Calculated properties

RPBE predicts that a single Ru adatom on Co(0001) with Bi in a quarter of its top layer (remark: the adatom is metastable, as it's lower once it enters or rearranges the surface; the added element's arrangement is assumed) has a ΔE for adatom–surface atom exchange of -1.756 eV.

harmonic transition-state theory on rev-vdW-DF2 gives the conversion of adsorbed ethylcyclopentadiene to surface-bound ethylcyclopentadienyl and atomic hydrogen on Rh(111) (EtCpH: 1-ethylcyclopentadiene) (remark: this method missed its lab check on barriers) a log10(k_f/s⁻¹) at 200 °C of 11.1, a log10(k_f/s⁻¹) at 300 °C of 11.5, a log10(k_f/s⁻¹) at 400 °C of 11.8, a log10(k_rev/s⁻¹) at 300 °C, per site at unit coverages of 5.0 and a log10 of the reactive uptake coefficient per gas-surface collision at T = 300 °C of 0.0.